Simulation summary

bixbyite diindium trioxide (#206), Mo-for-In substitution next to the F interstitial, charge 0, spin 1, on the In site with 6 O at a mean 2.19 Å, about C1 symmetry, nucleus: In with 6 O at 2.11 to 2.21 Å, 3.41 Å from the atom with the most spin by r2SCAN on HSE06 geometries (remark: the isotropic part lacks core polarization) -> isotropic ¹¹⁵In hyperfine coupling a 96.2 MHz, axial ¹¹⁵In hyperfine coupling b (A∥ = a + 2b) 0.85 MHz